Crystal  Case  Method  Remark  Quadrupole coupling C_Q of ¹¹⁵In [MHz]
a-InGaZnO₄  In atom (bonded to 5 O at 2.05 to 2.42 Å), non-defective cell, melt-quench realization 6  HSE06 on r2SCAN geometries  such values missed their lab check, which had only other elements; a learned potential made the glass  243